DFT results

r2SCAN shifted to the HSE06 gap gives Pb5(PO4)3Br in P63/m a direct optical absorption onset E_onset at 1 μm⁻¹ of 4.85 eV, a calculated offset of the absorption onset above the band gap of 0.42 eV, a direct optical absorption onset E_onset at 10 μm⁻¹ of 5.38 eV, a direct-transition absorption coefficient α(589 nm) of 0.00 per μm and a photovoltaic efficiency limit of a 0.5 μm film from direct optical transitions of 0.0 %.